DFT results

- AuGa3 (Fm-3m): DFT-LDA N(E) within ~0.2 eV of E<sub>F</sub> 0.321 states/eV per atom, avg. Fermi velocity v<sub>F</sub> 11.16 10⁵ m/s
- MoAlB MAB phase (Cmcm), under an applied pressure of 15 GPa: GGA-PBEsol N(E) within ~0.2 eV of E<sub>F</sub> 0.223 states/eV per atom